{"compound": "otherwise H-covered Ge(001)-2×1", "system": "reaction GeH2* → Ge* + H2(g) (elimination from an adsorbed fragment; the group's H leaves with one of its own H atoms) bridging the two atoms of one dimer (Ge and Ge), 2.56 nm² cell", "method": "transition-state theory on rev-vdW-DF2//r2SCAN+rVV10", "remark": "not checked against measurements; the surface rearranged as it relaxed", "log10 of k in 1/s for the activated step at a temperature of 300 °C": 5.5, "log10 of k in 1/s for the activated step at a temperature of 400 °C": 6.7, "log10 of k in 1/s for the activated step at a temperature of 500 °C": 7.5}
{"compound": "a-SiO2 surface, OH coverage 4.1 nm⁻²", "system": "reaction O-H* + O-Ni(acac)* → (O)2Ni* + Hacac (later ligand exchange; following O-H* + Ni(acac)2 → O-Ni(acac)* + Hacac; the grafted Ni is bonded to one O, one OH and one Si of the surface), periodic surface cell, 1.45 nm²", "method": "transition-state theory on RPBE//r2SCAN+rVV10", "remark": "r2SCAN+rVV10 missed its lab check on barriers; a second program differs on some of this step's energies; a spin crossing wasn't calculated; a structure isn't fully relaxed; one patch of a glass that a learned potential made; the products lie above the transition state", "log10 of k in 1/s for the activated step at a temperature of 100 °C": 5.0, "log10 of k in 1/s for the activated step at a temperature of 200 °C": 6.6, "log10 of k in 1/s for the activated step at a temperature of 300 °C": 7.6, "log10 of k in 1/s for the activated step at a temperature of 400 °C": 8.3}
{"compound": "hydroxylated Al2O3(0001) of the α phase, with 15.3 bridging OH groups per nm²", "system": "reaction O-H* + LaCp3 → O-La(C5H5)2* + CpH (first ligand exchange), slab area 1.37 nm² per cell", "method": "transition-state theory on HSE06-D3(BJ)//r2SCAN+rVV10", "remark": "r2SCAN+rVV10 missed its lab check on barriers", "lg(k/s⁻¹) for passage over the barrier from the adsorbed state at 100 °C": -6.2, "lg(k/s⁻¹) for passage over the barrier from the adsorbed state at 200 °C": -2.1, "lg(k/s⁻¹) for passage over the barrier from the adsorbed state at 300 °C": 0.6, "lg(k/s⁻¹) for passage over the barrier from the adsorbed state at 400 °C": 2.4}
{"compound": "otherwise clean (10-10)-oriented GaN surface", "system": "reaction OH* + H* → O* + H2(g) (elimination from an adsorbed fragment; the group's H leaves with the other site's H, and its O atom bonds to that site) at two bonded surface atoms (Ga-OH and N-H), periodic surface cell, 1.32 nm²", "method": "transition-state theory on rev-vdW-DF2//r2SCAN+rVV10", "remark": "not checked against measurements", "log10 of k in 1/s for the activated step at a temperature of 700 °C": -9.5, "log10 of k in 1/s for the activated step at a temperature of 900 °C": -5.7, "log10 of k in 1/s for the activated step at a temperature of 1100 °C": -3.0}
{"compound": "hydroxylated bixbyite Y2O3(111) with 3.1×10¹⁴ cm⁻² bridging OH groups", "system": "reaction O-H* + YCp3 → O-Y(C5H5)2* + CpH (first ligand exchange), periodic surface cell, 1.94 nm²", "method": "transition-state theory on ωB97M-V//r2SCAN+rVV10", "remark": "r2SCAN+rVV10 missed its lab check on barriers; a higher saddle may lie on the way", "common logarithm of the rate constant in s⁻¹ for the adsorbed reactant to cross the barrier at 100 °C": 0.8, "common logarithm of the rate constant in s⁻¹ for the adsorbed reactant to cross the barrier at 200 °C": 3.4, "common logarithm of the rate constant in s⁻¹ for the adsorbed reactant to cross the barrier at 300 °C": 5.1, "common logarithm of the rate constant in s⁻¹ for the adsorbed reactant to cross the barrier at 400 °C": 6.3}
{"compound": "OH-passivated Si(111) with one OH per outermost Si atom", "system": "etch step (*Si)3Si(OH) + HF(g) + HF(g) → (*Si)2SiF(OH) + *SiH + HF(g) (HF breaking the Si-Si back bond, with a second HF as the proton's relay), supercell cross-section 1.15 nm²", "method": "transition-state theory on RPBE//r2SCAN+rVV10", "remark": "r2SCAN+rVV10 missed its lab check on barriers", "log10 of the rate constant in s⁻¹ for passage from the adsorbed state through the TS at 25 °C": -18.7, "log10 of the rate constant in s⁻¹ for passage from the adsorbed state through the TS at 250 °C": -4.6, "log10 of the rate constant in s⁻¹ for passage from the adsorbed state through the TS at 600 °C": 3.1}
{"compound": "NH2/NH-terminated β-Si3N4(0001) (6.0 NH2/nm², 6.0 NH/nm²)", "system": "etch step (*N)SiF3 + HCl(g) + NH3(g) → *NH + NH3(g) + SiClF3(g) (HCl breaking the last Si-N back bond, with NH3 as the proton's relay; once the site has reacted with 2 HF), supercell cross-section 1.50 nm²", "method": "transition-state theory on r2SCAN+rVV10", "remark": "this method missed its lab check on barriers; a higher saddle may lie on the way; a proton is already shared or passed in the adsorbed state; the products lie above the transition state", "log10 of the rate constant in s⁻¹ for passage from the adsorbed state through the TS at 25 °C": -9.1, "log10 of the rate constant in s⁻¹ for passage from the adsorbed state through the TS at 250 °C": 0.1, "log10 of the rate constant in s⁻¹ for passage from the adsorbed state through the TS at 600 °C": 5.0}
{"compound": "AlN(0001) surface, elsewhere covered by H", "system": "reaction H2O(g) + C2H5* → OH* + C2H6(g) (exchange with a surface group; the molecule's H atom bonds to the surface group's C atom, and the rest of the molecule stays on the surface) at a surface Al atom, H on three top atoms in four, a neighbouring Al bears H, 1.00 nm² cell", "method": "transition-state theory on r2SCAN+rVV10", "remark": "not checked against measurements; the surface rearranged as it relaxed", "lg(k/s⁻¹) for passage over the barrier from the adsorbed state at 1100 °C": 9.7, "lg(k/s⁻¹) for passage over the barrier from the adsorbed state at 1350 °C": 10.2, "lg(k/s⁻¹) for passage over the barrier from the adsorbed state at 1600 °C": 10.6}
{"compound": "clean tantalum (110) surface", "system": "reaction Me* → CH2* + H* (ligand's decomposition on a metal; following CH4 → Me* + H), periodic surface cell, 1.23 nm²", "method": "transition-state theory on r2SCAN+rVV10", "log10 of k in 1/s for the activated step at a temperature of 100 °C": 10.1, "log10 of k in 1/s for the activated step at a temperature of 200 °C": 10.6, "log10 of k in 1/s for the activated step at a temperature of 300 °C": 10.9, "log10 of k in 1/s for the activated step at a temperature of 400 °C": 11.2}
{"compound": "otherwise clean (110)-oriented AlAs surface", "system": "reaction C2H5* + H* → C2H6(g) (recombinative desorption) at two bonded surface atoms (Al-C2H5 and As-H), periodic surface cell, 1.36 nm²", "method": "transition-state theory on RPBE//r2SCAN+rVV10", "remark": "r2SCAN+rVV10 missed its lab check on barriers; a higher saddle may lie on the way", "log10 of k in 1/s for the activated step at a temperature of 400 °C": 3.9, "log10 of k in 1/s for the activated step at a temperature of 550 °C": 5.5, "log10 of k in 1/s for the activated step at a temperature of 700 °C": 6.7}
{"compound": "ScF3 (100) facet at its site of sixfold coordination", "system": "ligand transfer F* + AlCl(CH3)2 → CH3* + AlFCl(CH3), which hands CH3 to a top Sc atom (originally bonded to 6 F), 1.62 nm^2 surface supercell", "method": "transition-state theory on rev-vdW-DF2//r2SCAN+rVV10", "remark": "r2SCAN+rVV10 missed its lab check on barriers; a higher saddle may lie on the way; the products lie above the transition state", "log10 of the rate constant of crossing the barrier in s⁻¹ from the start of the path, 150 °C": 5.4, "log10 of the rate constant of crossing the barrier in s⁻¹ from the start of the path, 250 °C": 6.7, "log10 of the rate constant of crossing the barrier in s⁻¹ from the start of the path, 350 °C": 7.7}
{"compound": "otherwise H-covered Si(001)-2×1", "system": "reaction Ge2H5* → GeH* + GeH4(g) (elimination from an adsorbed fragment; the group's GeH3 leaves with one of its own H atoms) at the two atoms of one dimer (Ge-Ge2H5 and Ge-H), 2.36 nm² cell", "method": "transition-state theory on RPBE//r2SCAN+rVV10", "remark": "not checked against measurements; the products lie above the transition state; this method's largest rise lies between other states", "log10 of the rate constant in s⁻¹ from the start of the path at 400 °C": 2.9, "log10 of the rate constant in s⁻¹ from the start of the path at 600 °C": 5.2, "log10 of the rate constant in s⁻¹ from the start of the path at 800 °C": 6.7, "log10 of the rate constant in s⁻¹ from the start of the path at 1000 °C": 7.7}
{"compound": "bare TiN(100) facet", "system": "reaction AlMe2* → AlMe* + Me* (further dissociation; following AlMe3 → AlMe2* + Me*; the grafted Al is bonded to one N of the surface), periodic surface cell, 1.16 nm²", "method": "transition-state theory on RPBE//r2SCAN+rVV10", "remark": "not checked against measurements; its electronic state is in doubt; the saddle may be that of another motion", "log10 of k in 1/s for the activated step at a temperature of 100 °C": -5.0, "log10 of k in 1/s for the activated step at a temperature of 200 °C": -1.2, "log10 of k in 1/s for the activated step at a temperature of 300 °C": 1.2, "log10 of k in 1/s for the activated step at a temperature of 400 °C": 3.0}
{"compound": "otherwise clean InP(111)A-2×2", "system": "reaction AsH2C(CH3)3(g) + Cl* → AsHC(CH3)3* + HCl(g) (exchange with a surface group; the molecule's H atom bonds to the surface group's Cl atom, and the rest of the molecule stays on the surface) at a surface In atom, a neighbouring P bears H, 1.80 nm² cell", "method": "transition-state theory on r2SCAN+rVV10", "remark": "not checked against measurements; the products lie above the transition state", "common logarithm of the rate constant in s⁻¹ for the adsorbed reactant to cross the barrier at 400 °C": 2.9, "common logarithm of the rate constant in s⁻¹ for the adsorbed reactant to cross the barrier at 550 °C": 4.7, "common logarithm of the rate constant in s⁻¹ for the adsorbed reactant to cross the barrier at 700 °C": 5.9}
{"compound": "hydroxylated rutile SnO2(110) with 4.7 terminal OH and 4.7 bridging OH per nm²", "system": "reaction O-Sn(tBu)(NMe2)2* + H2O → O-Sn(tBu)(NMe2)(OH)* + HNMe2 (co-reactant's ligand exchange; following O-H* + Sn(tBu)(NMe2)3 → O-Sn(tBu)(NMe2)2* + HNMe2; the grafted Sn is bonded to one O of the surface), periodic surface cell, 1.29 nm²", "method": "transition-state theory on r2SCAN+rVV10", "remark": "this method missed its lab check on barriers; a lower path may exist; sensitive to the slab's thickness", "common logarithm of the rate constant in s⁻¹ for the adsorbed reactant to cross the barrier at 300 °C": 9.7, "common logarithm of the rate constant in s⁻¹ for the adsorbed reactant to cross the barrier at 400 °C": 10.3}
{"compound": "bare Co(0001)", "system": "reaction AlMe* → Al* + Me* (further dissociation; following AlMe3 → AlMe2* + Me* and then AlMe2* → AlMe* + Me*; the grafted Al is bonded to three Co of the surface), 0.84 nm² cell", "method": "transition-state theory on RPBE//r2SCAN+rVV10", "remark": "not checked against measurements", "log10 of k in 1/s for the activated step at a temperature of 100 °C": -9.8, "log10 of k in 1/s for the activated step at a temperature of 200 °C": -5.2, "log10 of k in 1/s for the activated step at a temperature of 300 °C": -2.2, "log10 of k in 1/s for the activated step at a temperature of 400 °C": -0.1}